DFT results

Formula	Symmetry	Functional	Remark	ω_max(Γ) [cm-1]
orthorhombic YSI	Pmmn, orthorhombic	rVV10	without LO-TO splitting	305
monoclinic distrontium silicate	P21/m, monoclinic	rigid-ion Morse (force field)	without LO-TO splitting	882